Calculated properties

Q: What does DFT-HSE06 give for Sr$_4$OS$_3$ [Pmn2$_1$, No. 31]?
A: The calculated least direct gap is 3.53 eV and the calculated band gap with spin-orbit coupling is 3.53 eV.

Task: estimate the DFT-HSE06 result for ordered Ga$_{0.8}$Al$_{0.2}$As [R3m, No. 160].
Answer: calculated least direct gap 1.59 eV
In the lab, Ga0.8Al0.2As (alloy, F-43m) shows a band gap of 1.7 eV (film, host layers of quantum well solar cell).

Q: What does DFT-HSE06 give for Lu(SeO$_3$)F [P2$_1$/m, No. 11]?
A: The calculated least direct gap is 5.41 eV and the calculated band gap with spin-orbit coupling is 5.27 eV.

Task: estimate the DFT-HSE06 result for Ga2SbAs [I-42d].
Answer: calculated least direct gap 1.07 eV
When GaAs0.5Sb0.5 (alloy, F-43m) is measured, the band gap is 0.81 eV.

Q: What does DFT-HSE06 give for Cs$_2$GeO$_2$Se [P2$_1$/m, No. 11]?
A: The calculated least direct gap is 3.27 eV and the calculated band gap with spin-orbit coupling is 3.24 eV.

Q: What does DFT-HSE06 give for BaB2S4 [Cc]?
A: The calculated least direct gap is 3.69 eV and the calculated band gap with spin-orbit coupling is 3.59 eV.

Task: estimate the DFT-HSE06 result for beta-NaFeO2-type CdGeN$_2$.
Answer: calculated least direct gap 2.27 eV and calculated band gap with spin-orbit coupling 2.26 eV

Q: What does DFT-r2SCAN give for Zn4SeS3 [P-43m]?
A: The calculated least direct gap is 2.40 eV.

Q: What does DFT-HSE06 give for ilmenite-type ZnTiO$_3$?
A: The calculated least direct gap is 4.79 eV.
In the lab, ZnTiO3 (R-3) shows a band gap of 3.1 eV.

Q: What does DFT-HSE06 give for ordered Ga$_{0.5}$Al$_{0.5}$N [P3m1, No. 156]?
A: The calculated least direct gap is 4.25 eV and the calculated band gap with spin-orbit coupling is 4.24 eV.

Task: estimate the DFT-HSE06 result for RaGeS$_3$ [P2$_1$/c, No. 14].
Answer: calculated least direct gap 3.57 eV

Task: estimate the r²SCAN+rVV10 result for Cd$_2$Ge$_2$As$_3$P [C2, No. 5].
Answer: calculated least direct gap 0.41 eV

Q: What does DFT-HSE06 give for Ca$_2$(O$_2$)F$_2$ [C2/m, No. 12]?
A: The calculated least direct gap is 6.32 eV.

Q: What does r²SCAN+rVV10 give for Ca3AlAs3 [Pnma]?
A: The calculated least direct gap is 1.03 eV.

Task: estimate the DFT-HSE06 result for chalcopyrite CdSnP$_2$.
Answer: calculated least direct gap 1.20 eV and calculated band gap with spin-orbit coupling 1.19 eV
As measured, it has a band gap of 1.17 eV (chalcopyrite, direct, lowest interband transition A) and a band gap of 1.17 eV (chalcopyrite).

Task: estimate the DFT-HSE06 result for Ca$_3$Al$_2$As$_4$ [C2/c, No. 15].
Answer: calculated least direct gap 1.73 eV and calculated band gap with spin-orbit coupling 1.70 eV